* Ca2AsI (R-3m), neutral interstitial F, 28 atoms per supercell, pure elements as reference: r²SCAN formation energy -3.0 eV
* Ba5Sb2O2 (C2/m): HSE06 average volume per atom 34 A^3/atom
* HgZn2Te3 (Pm), neutral Te self-interstitial, 24 atoms per supercell, pure elements as reference: optB86b-vdW (remark: doubtful: it includes the strain energy of another functional's geometry) formation energy 2.1 eV
* NiAg11Sn4 (Pmm2), Au at the Ag position (site 1 of 7), 1 of 22 replaced: rev-vdW-DF2 density of states within about 0.4 eV of the Fermi energy 0.327 states/eV per atom
* Cr3Si-type Nb3Al, Re at the Nb position, 1 of 24 replaced: GAM ΔE_sub -0.2 eV
* Sr2Zr2Sb2OF2 (I4/mmm): HSE12s density of states within about 0.4 eV of the Fermi energy 0.237 states/eV per atom
* SrMg2Rh(001) slab (Cmcm), t_film = 4.0 Å: r²SCAN mean nearest-neighbour (NN) spacing 2.734 Å, distance between the top and bottom atomic planes of the slab 2.965 Å, minimum nearest-neighbour distance 2.652 Å
* HfSe3, 2D sheet: PBEsol ionization potential 5.2 eV